Calculated properties

r2SCAN+rVV10 gives Mn₂Ga₂Se₅ (P3̄m1, No. 164) a root-mean-square displacement of manganese along the c axis at 298 K of 0.128 angstrom, a root-mean-square displacement of gallium along the c axis at 298 K of 0.109 angstrom and a root-mean-square displacement of selenium along the c axis at 298 K of 0.104 angstrom.
r2SCAN meta-GGA gives PdSi₄P₄ (P1, No. 1) a root-mean-square displacement of phosphorus atoms along a at 298 K of 0.077 angstrom, a b-axis RMS displacement of P at 298 K of 0.075 angstrom and a root-mean-square displacement of phosphorus along the c axis at 298 K of 0.076 angstrom.
r2SCAN meta-GGA predicts that Cd₄BeS₅ (I4̄, No. 82) has a root-mean-square displacement of cadmium along the c axis at 298 K of 0.122 angstrom, a Cd RMS displacement ⊥ c at 298 K of 0.123 angstrom, a root-mean-square displacement of beryllium along the c axis at 298 K of 0.106 angstrom, a Be RMS displacement ⊥ c at 298 K of 0.107 angstrom, a root-mean-square displacement of sulfur along the c axis at 298 K of 0.104 angstrom and a S RMS displacement ⊥ c at 298 K of 0.105 angstrom.
r2SCAN+rVV10 predicts that SrAg₂SnSe₄ (I222, No. 23) has a root-mean-square displacement of tin atoms along a at 298 K of 0.105 angstrom, a b-axis RMS displacement of Sn at 298 K of 0.117 angstrom, a root-mean-square displacement of tin along the c axis at 298 K of 0.111 angstrom, a root-mean-square displacement of selenium atoms along a at 298 K of 0.119 angstrom, a b-axis RMS displacement of Se at 298 K of 0.124 angstrom and a root-mean-square displacement of selenium along the c axis at 298 K of 0.133 angstrom.
r2SCAN+rVV10 gives CuGaSnSe₄ (I4̄, No. 82) a root-mean-square displacement of selenium along the c axis at 298 K of 0.109 angstrom and a Se RMS displacement ⊥ c at 298 K of 0.104 angstrom.
r2SCAN meta-GGA gives BaBiRuO₆ (P312, No. 149) a root-mean-square displacement of oxygen along the c axis at 298 K of 0.110 angstrom and an O RMS displacement ⊥ c at 298 K of 0.103 angstrom.
r2SCAN meta-GGA predicts that Sr₃V₂O₃S₄ (P6₃, No. 173) has a root-mean-square displacement of strontium along the c axis at 298 K of 0.121 angstrom, a Sr RMS displacement ⊥ c at 298 K of 0.112 angstrom, a root-mean-square displacement of vanadium along the c axis at 298 K of 0.085 angstrom, a V RMS displacement ⊥ c at 298 K of 0.095 angstrom, a root-mean-square displacement of oxygen along the c axis at 298 K of 0.127 angstrom and an O RMS displacement ⊥ c at 298 K of 0.119 angstrom.
r2SCAN+U predicts that ScTi₂O₅ (Cc, No. 9) has a root-mean-square displacement of oxygen atoms along a at 298 K of 0.074 angstrom, a b-axis RMS displacement of O at 298 K of 0.070 angstrom and a root-mean-square displacement of oxygen along the c axis at 298 K of 0.078 angstrom.
r2SCAN meta-GGA predicts that Na₅TlF₈ (I4̄, No. 82) has a root-mean-square displacement of sodium along the c axis at 298 K of 0.127 angstrom, a Na RMS displacement ⊥ c at 298 K of 0.141 angstrom, a root-mean-square displacement of thallium along the c axis at 298 K of 0.095 angstrom, a Tl RMS displacement ⊥ c at 298 K of 0.087 angstrom, a root-mean-square displacement of fluorine along the c axis at 298 K of 0.118 angstrom and a F RMS displacement ⊥ c at 298 K of 0.119 angstrom.
r2SCAN+rVV10 predicts that CuInGeSe₄ (I4̄, No. 82) has a root-mean-square displacement of copper along the c axis at 298 K of 0.125 angstrom, a Cu RMS displacement ⊥ c at 298 K of 0.137 angstrom, a root-mean-square displacement of indium along the c axis at 298 K of 0.117 angstrom, an In RMS displacement ⊥ c at 298 K of 0.110 angstrom, a root-mean-square displacement of germanium along the c axis at 298 K of 0.094 angstrom and a Ge RMS displacement ⊥ c at 298 K of 0.110 angstrom.
r2SCAN meta-GGA predicts that ZnMnSeS (R3m, No. 160) has a root-mean-square displacement of sulfur along the c axis at 298 K of 0.110 angstrom and a S RMS displacement ⊥ c at 298 K of 0.110 angstrom.
r2SCAN+rVV10 gives Mg₃HgSe₄ (Pmn2₁, No. 31) a root-mean-square displacement of magnesium atoms along a at 298 K of 0.130 angstrom, a b-axis RMS displacement of Mg at 298 K of 0.130 angstrom, a root-mean-square displacement of magnesium along the c axis at 298 K of 0.133 angstrom, a root-mean-square displacement of mercury atoms along a at 298 K of 0.163 angstrom, a b-axis RMS displacement of Hg at 298 K of 0.165 angstrom and a root-mean-square displacement of mercury along the c axis at 298 K of 0.163 angstrom.
r2SCAN meta-GGA predicts that SrLaO₂(O₂) (Cm, No. 8) has a root-mean-square displacement of strontium atoms along a at 298 K of 0.087 angstrom, a b-axis RMS displacement of Sr at 298 K of 0.091 angstrom, a root-mean-square displacement of strontium along the c axis at 298 K of 0.091 angstrom, a root-mean-square displacement of lanthanum atoms along a at 298 K of 0.076 angstrom, a b-axis RMS displacement of La at 298 K of 0.079 angstrom and a root-mean-square displacement of lanthanum along the c axis at 298 K of 0.086 angstrom.
r2SCAN meta-GGA predicts that PON (I212121) has a root-mean-square displacement of nitrogen atoms along a at 298 K of 0.079 angstrom, a b-axis RMS displacement of N at 298 K of 0.084 angstrom and a root-mean-square displacement of nitrogen along the c axis at 298 K of 0.089 angstrom.
r2SCAN meta-GGA predicts that SrRuIrO6 (P312) has a root-mean-square displacement of strontium along the c axis at 298 K of 0.082 angstrom, a Sr RMS displacement ⊥ c at 298 K of 0.098 angstrom, a root-mean-square displacement of ruthenium along the c axis at 298 K of 0.082 angstrom, a Ru RMS displacement ⊥ c at 298 K of 0.067 angstrom, a root-mean-square displacement of iridium along the c axis at 298 K of 0.079 angstrom and an Ir RMS displacement ⊥ c at 298 K of 0.067 angstrom.
r2SCAN+rVV10 predicts that GeS (P21/m) has a root-mean-square displacement of germanium atoms along a at 298 K of 0.099 angstrom, a root-mean-square displacement of sulfur atoms along a at 298 K of 0.117 angstrom and a root-mean-square displacement of sulfur along the c axis at 298 K of 0.106 angstrom.
r2SCAN meta-GGA predicts that CaGa2Sb2O7 (R32) has a root-mean-square displacement of calcium along the c axis at 298 K of 0.098 angstrom, a Ca RMS displacement ⊥ c at 298 K of 0.097 angstrom, a root-mean-square displacement of gallium along the c axis at 298 K of 0.106 angstrom, a Ga RMS displacement ⊥ c at 298 K of 0.089 angstrom, a root-mean-square displacement of antimony along the c axis at 298 K of 0.095 angstrom and a Sb RMS displacement ⊥ c at 298 K of 0.096 angstrom.
r2SCAN meta-GGA gives AgCuF₄ (P2₁/c, No. 14) a root-mean-square displacement of silver atoms along a at 298 K of 0.101 angstrom, a b-axis RMS displacement of Ag at 298 K of 0.105 angstrom, a root-mean-square displacement of silver along the c axis at 298 K of 0.120 angstrom, a root-mean-square displacement of copper atoms along a at 298 K of 0.092 angstrom, a b-axis RMS displacement of Cu at 298 K of 0.097 angstrom and a root-mean-square displacement of copper along the c axis at 298 K of 0.106 angstrom.
r2SCAN+U predicts that CoPO₄ (C222₁, No. 20) has a root-mean-square displacement of oxygen atoms along a at 298 K of 0.165 angstrom, a b-axis RMS displacement of O at 298 K of 0.157 angstrom and a root-mean-square displacement of oxygen along the c axis at 298 K of 0.149 angstrom.
r2SCAN+U gives Mn2FeGaO6 (P1) a root-mean-square displacement of gallium atoms along a at 298 K of 0.063 angstrom, a b-axis RMS displacement of Ga at 298 K of 0.064 angstrom, a root-mean-square displacement of gallium along the c axis at 298 K of 0.066 angstrom, a root-mean-square displacement of oxygen atoms along a at 298 K of 0.069 angstrom, a b-axis RMS displacement of O at 298 K of 0.073 angstrom and a root-mean-square displacement of oxygen along the c axis at 298 K of 0.073 angstrom.
r2SCAN meta-GGA predicts that BaTiTeO6 (P312) has a root-mean-square displacement of barium along the c axis at 298 K of 0.079 angstrom, a Ba RMS displacement ⊥ c at 298 K of 0.106 angstrom, a root-mean-square displacement of titanium along the c axis at 298 K of 0.103 angstrom, a Ti RMS displacement ⊥ c at 298 K of 0.069 angstrom, a root-mean-square displacement of tellurium along the c axis at 298 K of 0.080 angstrom and a Te RMS displacement ⊥ c at 298 K of 0.065 angstrom.
r2SCAN meta-GGA predicts that SrGa₂As₂O₇ (R32, No. 155) has a root-mean-square displacement of strontium along the c axis at 298 K of 0.100 angstrom, a Sr RMS displacement ⊥ c at 298 K of 0.107 angstrom, a root-mean-square displacement of gallium along the c axis at 298 K of 0.106 angstrom, a Ga RMS displacement ⊥ c at 298 K of 0.090 angstrom, a root-mean-square displacement of arsenic along the c axis at 298 K of 0.104 angstrom and an As RMS displacement ⊥ c at 298 K of 0.096 angstrom.
r2SCAN meta-GGA gives NbP₂O₇ (P2₁, No. 4) a root-mean-square displacement of oxygen atoms along a at 298 K of 0.108 angstrom, a b-axis RMS displacement of O at 298 K of 0.106 angstrom and a root-mean-square displacement of oxygen along the c axis at 298 K of 0.110 angstrom.
r2SCAN+rVV10 predicts that Mg₃In₂Se₆ (R3, No. 146) has a root-mean-square displacement of magnesium along the c axis at 298 K of 0.135 angstrom, a Mg RMS displacement ⊥ c at 298 K of 0.127 angstrom, a root-mean-square displacement of indium along the c axis at 298 K of 0.122 angstrom, an In RMS displacement ⊥ c at 298 K of 0.125 angstrom, a root-mean-square displacement of selenium along the c axis at 298 K of 0.124 angstrom and a Se RMS displacement ⊥ c at 298 K of 0.122 angstrom.